CdInAlTe4 [I-4] was studied in HISS+SOC, where its calculated minimum direct energy gap equals 2.013 eV, its reciprocal of the direction-averaged inverse hole effective mass equals 0.268 m_0, its Hill shear modulus equals 16.10 GPa, its isotropic Young's modulus in the Voigt–Reuss–Hill (VRH) scheme equals 40.60 GPa, its elastic stiffness constant C11 equals 42.04 GPa and its elastic stiffness constant C12 equals 17.00 GPa.